HSE06 ΔSCF on r²SCAN+rVV10 geometries predicts that a surface Si atom (bonded to 3 Si, and to O of the adsorbate; 1.5 Å below the adsorbate-free surface's top heavy atom) beside reacted Si(OEt)4 (split into C6H15FO3Si (with F from the slab, with no bond to the surface) and C2H5O (on Si)) on F/Si(100)-(2×1) (1 ML, one F per dimer atom) (adsorbed at an areal density of 0.85/nm²) (remark: its lab check passed, but had no case like this; other products may be lower) has an E<sub>B</sub>(Si 2p3/2) (adsorbate-free surface E<sub>vac</sub> = 0, calibrated to one experimental line) of 106.36 eV and a Si 2p3/2 core-level shift with respect to the substrate line of 0.64 eV.
HSE06 on r²SCAN+rVV10 geometries gives La/P-codoped Hf<sub>0.5</sub>Zr<sub>0.5</sub>O<sub>2</sub> in the antipolar Pbca phase, 6.25 cation% La and 6.25 cation% P (zero pressure, one Hf<sub>14</sub>Zr<sub>14</sub>La<sub>2</sub>P<sub>2</sub>O<sub>64</sub> SQS) (remark: not checked against measurements; the polar phase is strongly distorted; a more distorted form of the stress-free polar phase is lower) a highest occupied level relative to that of the polar Pca2_1 phase, aligned at the anions of 0.18 eV and an E<sub>CBM</sub> − E<sub>CBM</sub>(polar Pca21 phase), aligned at the anions of 0.02 eV.
GGA-PBEsol gives the band of the symmetric N-C stretch of CH3 bonded to N (one mode per cell) at the reacting site after the step SiMe3(NMe2) → SiMe3* + NMe2* on uncovered (110) face of copper (cell area 1.1 nm²) (remark: such values missed their lab check in r2SCAN+rVV10; the product may have lower forms) a harmonic normal-mode frequency of 934 cm-1.
LC-ωPBE-D3(BJ)/SMD//B3LYP-D4 with no outer waters predicts that the aqueous conversion of [Sn(C6H4O2)2(H2O)2] (distorted octahedral, singlet, ligand bound by 4 phenolic O) to [Sn(C6H4O2)2(H2O)3] (pentagonal bipyramidal, singlet, ligand bound by 4 phenolic O) (balanced by liquid water; ligand, in any protonation state: catecholate) (remark: not checked against measurements) has a standard Gibbs free energy change at 25 °C of 33.4 kJ mol⁻¹.
DLPNO-CCSD(T)/CBS//B3LYP-D4 plus ωB97M-V/SMD solvation with no outer waters and a literature proton hydration energy gives the formation of [TeOCl(OH)<sub>2</sub>(H<sub>2</sub>O)]⁻ from aqueous [TeCl(OH)<sub>3</sub>(H<sub>2</sub>O)<sub>2</sub>] with release of H<sub>2</sub>O and H⁺ (remark: the same calculation in ωB97M-V/SMD missed its lab check; the method's mean absolute error on like measurements is 4.4 log units) a pK_a at 25 °C of 3.7.
PBEsol on HSE06 geometries gives a Cr<sub>Si</sub> center in zinc-blende Si<sub>0.5</sub>Ge<sub>0.5</sub> (an ordered alloy, charge -1, spin 3/2, about C3v symmetry, nucleus: Ge with 4 Si at 2.40 to 2.41 Å, 6.06 Å from the atom with the most spin, mean of 6 alike) (remark: may be spin-contaminated; the isotropic part lacks core polarization) a ⁷³Ge isotropic HF parameter a of 0.18 MHz and a b(⁷³Ge) (hyperfine tensor with A∥ = a + 2b) of 0.20 MHz.
rev-vdW-DF2 predicts that the band of the C-H stretch of CH2 bonded to C and two Ru (the lower in wavenumber of 2 such; one mode per cell) at the reacting site after the step ZnEt2 → ZnEt* + Et* on Ru(0001) with a (2×2) O adlayer at quarter-monolayer coverage in hcp hollows (cell area 1.0 nm²) (remark: the product may have lower forms) has an average bond length for the stretching mode of 1.128 Å.
PBE0-D3(BJ) on r²SCAN+rVV10 geometries predicts that the reaction Si-CH3 + H2S → Si-SH + CH4 of one molecule with one Si-CH3 bond in porous organosilicate glass (SiCOH) with two methyl groups to three Si (modelled as Si27C18O45H54) (at one 1.84 Å bond picked for a low transition state, with the attacked Si bonded to 3 O and 1 C, and the leaving C to 3 H and 1 Si at angles of 111°, 111° and 111° to the bond) (remark: the glass is a bond-switching model) has a computed gamma-point energy gap of the simulation cell before exposure to the molecule of 7.77 eV, a computed supercell band gap at Γ with the unreacted molecule nearby of 6.34 eV, a computed zone-centre energy gap of the cell at the reaction's saddle point of 5.60 eV and a computed E<sub>g</sub>(Γ) of the product cell of 6.56 eV.
rev-vdW-DF2//r²SCAN+rVV10 predicts that the reaction C3H7* → H* + C3H6(g) (β-hydride elimination; the group's β H atom goes to a surface Ge atom that is two bonds from its site) at the two atoms of one dimer (Ge-C3H7 and Ge-H) on otherwise adsorbate-free Ge(001)-(2×1) (2.56 nm² surface cell) (remark: not checked against measurements) has an activation energy E<sub>a</sub> of 1.52 eV, a reverse activation barrier measured from the adsorbed final state of 0.48 eV and an overall reaction barrier, maximum energy rise from any state to a subsequent state, including product desorption of 1.68 eV.
r²SCAN gives the F-O pair (F off-centre on a vacant Ni site and O off-centre on a vacant Ni site) in nickel monoaluminide (NiAl) (Pm-3m) (CsCl prototype, supercell of 108 sites, d = 2.40 Å, d<sub>site</sub> = 2.86 Å, no host neighbours in common, F next to 2 Al, O next to 4 Al) (remark: not checked against measurements; may include binding to the vacancies beside the guests; the interaction reaches far, so further shells and periodic images may matter) an E<sub>b</sub> (positive if bound) of 1.154 eV.
r²SCAN+rVV10 predicts that SF<sub>6</sub> on the bare (10-10) surface of wurtzite ZnO (adsorbed without dissociation, 0.75/nm²) has a minimum F-Zn distance between adsorbate F and surface Zn of 2.46 Å and a largest adsorption-induced change in S-F bond length of 0.028 Å.
RPBE predicts that Ru substituting for Ni at the coincidence interface of NiAl(110) with Ta-terminated WC-type TaN(0001) (one solute atom per 1.51 nm², matched at 13:20 surface cells, rotated by 16.1°, TaN strained by 1.5% and -0.6%) (remark: not checked against measurements; an idealized interface, with no sites tried inside the TaN) has a segregation energy at the most stable site, relative to a substitutional site in bulk NiAl (negative = favorable segregation) of -0.17 eV.
r²SCAN predicts that an O vacancy with added 2 H near the interface of amorphous HfO2 on amorphous SiO2 (5.5 Å into the amorphous HfO2 from interface 1) (remark: one site in one model; shallow levels aren't counted; the passivant doesn't stay bonded at the defect) has an equilibrium trap charge state with E<sub>F</sub> at E<sub>v</sub> of a-HfO<sub>2</sub> of 4 e and a stable charge state with the Fermi level at the conduction band minimum of a-HfO<sub>2</sub> of 0.00 e.
rev-vdW-DF2 gives the reaction AlI<sub>3</sub>* + CuI* → AlI<sub>4</sub>* + Cu* on Al/Cu-terminated η2-CuAl(001) (axes b < c < a) (remark: this method missed its lab check; only an estimate, as no saddle converged; further bonds break past the saddle) a ΔE‡ from the separately adsorbed reactants of 1.02 eV.
PBEsol ΔSCF on r²SCAN+rVV10 geometries gives an F atom (bonded to C; one of 6 alike) of intact adsorbed hexafluoroacetylacetone (enol) on HfO<sub>2</sub> (amorphous, 6.7 surface F per nm²) (adsorbed at an areal density of 0.84/nm²) (remark: its lab check passed, but had no case like this; one small patch, and a learned potential made the glass; the surface is metastable, as it has a lower form; a bond of the surface opens) an E<sub>B</sub>(F 1s) (adsorbate-free surface E<sub>vac</sub> = 0, calibrated to one experimental line) of 693.53 eV.
HSE06 on r²SCAN geometries predicts that the 3C polytype of SiC (F-43m) in which titanium substitutes for 1.56% of the silicon atoms (7.6×10²⁰ dopants per cm³) (regularly spaced neutral dopants, constrained to the pristine r2SCAN cell, no SO coupling) (remark: this method missed its lab check) has a computed doped-minus-undoped band gap difference using the host-like band edges of 0.046 eV.
r²SCAN with HSE06 band edges gives a Te<sub>P</sub> center in ordered Ga<sub>0.25</sub>Al<sub>0.75</sub>P (P-43m) (atomically ordered alloy, each species in equilibrium with its pure elemental phase) (remark: not checked against measurements) an E<sub>form</sub> (E<sub>F</sub> at midgap) of 0.69 eV and a stable charge state q at midgap E<sub>F</sub> of 1 e.
r²SCAN+rVV10 on r²SCAN geometries predicts that an added Co atom in a-Ta<sub>2</sub>O<sub>5</sub> (defect charge +3, E<sub>F</sub> at mid-gap, mean over cells (lowest-energy site in each)) (remark: not checked against measurements; a learned potential made the glass) has a heat of solution relative to bulk Co of 0.02 eV and an E<sub>sol</sub> vs. isolated Co atom of -4.88 eV.
r²SCAN+rVV10 gives polar orthorhombic (Pca21) HfO2 with Mg on 6.25% of the cation sites and W on 6.25% of the cation sites (stress-free, one quasi-random Hf28Mg2W2O64 cell) a mean static relative permittivity at constant strain of 21.9, a static k value along the long a-axis at fixed strain of 19.3, a clamped static relative permittivity along b of 23.7 and a static dielectric constant parallel to the polarization axis c at constant strain of 22.8.
GGA-PBEsol gives (Na, F) co-substituted perovskite BaTiO<sub>3</sub> (1 Na on Ba sites and 1 F on O sites per 8 formula units) (stress-free P1 cell, most stable ordering found, pseudocubic frame with a ≤ b ≤ c, single-domain state at 0 K, strain held fixed) (remark: the same calculation in r2SCAN+rVV10 missed its lab check; a very soft mode makes the permittivity uncertain along one axis; functionals disagree over twofold along one direction; functionals give different space groups; the cell is polar, so this may be a frozen ferroelectric's response) a minimum principal static relative permittivity of 30.0, a second-largest eigenvalue of the total (electronic + ionic) dielectric tensor of 53.4 and a largest principal static dielectric constant of 640.
GGA-PBEsol gives W substituting for Si at the Σ5 (310)[001] symmetric tilt grain boundary in fluorite CoSi<sub>2</sub> (areal solute density 1/0.89 nm⁻²) (remark: not checked against measurements; the fracture surfaces are metastable) a Δ(2γ_int) per solute atom in the Rice-Wang model, solute at its most stable site on either fracture surface (negative = embrittling) of -1.29 eV.
r²SCAN gives Si on Al's site in InAl3As4 (P-43m) (an ordered alloy) a silicon Bader net charge at a total defect charge of +1 of 1.18 e and a silicon Bader net charge at a total defect charge of -1 of 0.55 e.
HSE predicts that C<sub>Si</sub>–Na<sub>i</sub> in α-quartz silicon dioxide (lowest-energy structure taken separately for each charge) (remark: the pair may not be bound; the supercell may bias an open shell's anisotropy; not checked against measurements) has a defect level E(+2/+1) − E<sub>v</sub>, hydrostatic strain with ΔV/V₀ = -1.5% of 0.225 eV, a defect level E(+2/+1) − E<sub>v</sub>, hydrostatic strain with ΔV/V₀ = +1.5% of 0.373 eV, an ε(+2/+1) − E<sub>VBM</sub> at +2% biaxial (001) strain of 0.456 eV, a CTL (+2/+1) from the valence band edge at -1% strain, [100] uniaxial loading, most favourable orientation of 0.295 eV and a CTL (+2/+1) from the valence band edge at +1% strain, [100] uniaxial loading, most favourable orientation of 0.351 eV.
r²SCAN ΔSCF on r²SCAN+rVV10 geometries gives a C atom (bonded to H and 2 C; one of 4 alike) of intact adsorbed benzotriazole on bare TiN (100) substrate (adsorbed at an areal density of 0.86/nm²) (remark: not checked against measurements) a core-level C 1s binding-energy shift (relative to C bonded to H and 2 C in gaseous benzotriazole, a mean over 4 such atoms, after adding the adsorbate-free surface's work function) of -3.36 eV, an initial-state part of the C 1s shift (relative to C bonded to H and 2 C in gaseous benzotriazole, a mean over 4 such atoms, after adding the adsorbate-free surface's work function) of -0.39 eV and a final-state (screening) part of the C 1s shift (relative to C bonded to H and 2 C in gaseous benzotriazole, a mean over 4 such atoms, after adding the adsorbate-free surface's work function) of -2.97 eV.
r²SCAN+rVV10//rev-vdW-DF2 gives cyclo[CCHCHCHCH] adsorbed on Si-terminated NiSi2(111) precovered with 5.2 CH3 per nm² (surface cell area 1.15 nm²) (remark: the same calculation in rev-vdW-DF2 missed its lab check on clean surfaces) a formation energy referenced to gas-phase CH<sub>4</sub> and H<sub>2</sub> of 6.68 eV and a ΔΔE_ads vs. clean surface (positive = weaker binding) of 0.47 eV.
r²SCAN on r²SCAN+rVV10 geometries gives one H2 molecule in a-MgAl<sub>2</sub>O<sub>4</sub> (at one cell's bottleneck, in a ring of 4 Al and 4 O atoms, centred 1.66 Å from the nearest atom of the undisturbed glass, closest contact H to O 1.93 Å) (remark: not checked against measurements; a learned potential made the glass; bonds of the glass change; a lower path may be missing) an E<sub>TS</sub> − E<sub>gas</sub> for permeation (TS: highest point of the easiest path through the glass, gas: free-gas reference state) of 2.26 eV and a diffusion activation energy E<sub>D</sub> (maximum along the most favourable pathway through the glass, measured from the most stable site) of 1.95 eV.
LAK + Landauer transport predicts that Ag at the Σ3 (112)[1-10] symmetric tilt grain boundary in fcc Rh (substituting for Rh, 2.83 solute atoms per nm²) (remark: the same calculation in r2SCAN missed its lab check on pure metals' clean boundaries; may not be converged) has a ΔRA relative to the clean boundary of 0.082 fΩ m², a RA product of 0.429 fΩ m², an electron reflection coefficient R (mean) of 50.0 % and an areal Landauer conductance of 1.165 ×10¹⁵ S/m².
GGA-PBEsol predicts that an α-In2Se3-type monolayer of Ga2Se2Te (Se-Ga-Se-Ga-Te from the bottom) (the polar form is the one with its fourfold metal below, in a form that is polar, but stacked as AbBaC, on the polar form's lattice) (remark: not checked against measurements; rough, as the gap is nearly or fully closed; the gap closes away from the polar form, so it's sensitive to the k-mesh) has an energy measured from that of the polar configuration of 16.76 meV per 5-atom cell.
LAK on r²SCAN geometries predicts that an O atom (neighbours Ga at 1.84 Å (which has 4 O), Ga at 1.91 Å (3 O), Zn at 1.98 Å (4 O); 2.77 Å from the defect) at an O vacancy holding one H (charge 0; as H on metal; the missing O was bonded to 2 Ga and 1 Zn; nearest metals Ga at 1.8 Å, Ga at 1.8 Å, Zn at 2.2 Å, Ga at 3.0 Å and Zn at 3.1 Å) in a-GaZnO (Ga:Zn = 2:1) (remark: a learned potential made the glass; this form is never the stable one in HSE06) has a s contribution to the local spin moment in the PAW sphere of 0.008 electrons and a p-electron spin moment of the atom within its PAW sphere of 0.055 electrons.
HISS predicts that a Hg<sub>In</sub> center in cubic indium sesquioxide (In site, CN = 6 (O), d<sub>avg</sub> = 2.19 Å, M = 1 μB (q = 0), 0 μB (q = -1)) has a configuration coordinate displacement ΔQ for the 0/-1 transition of 2.17 amu^½ Å and a maximum ionic displacement between the 0 and -1 charge states of 0.20 Å.
transition-state theory with Eckart tunneling on ωB97M-V//ωB97X-D3(BJ) gives the gas-phase silylation reaction CrO<sub>2</sub>Cl<sub>2</sub> + Si<sub>2</sub>Cl<sub>6</sub> → CrO<sub>2</sub>(SiCl<sub>3</sub>)Cl + SiCl<sub>4</sub> (remark: not checked against measurements) a log10 of the high-pressure-limit rate constant (cm³ molecule⁻¹ s⁻¹) at 100 °C of -46.6, a log10 of the high-pressure-limit rate constant (cm³ molecule⁻¹ s⁻¹) at 200 °C of -40.1, a log10 of the high-pressure-limit rate constant (cm³ molecule⁻¹ s⁻¹) at 300 °C of -35.7 and a log10 of the high-pressure-limit rate constant (cm³ molecule⁻¹ s⁻¹) at 400 °C of -32.7.
HSE gives a Si dangling bond (backed by three Si, a centre of the Pb family) with Al in place of the Si near the interface of SiO2 on Si(001) (model 3) (0.9 Å into the Si from interface 1) (remark: one site in one model; a hybrid's energy for a metal is a doubtful reference; not checked against measurements) a passivation reaction energy (negative if exothermic) exchanging atoms with fcc Al and Si (Fermi level at mid-gap of Si) of 0.02 eV.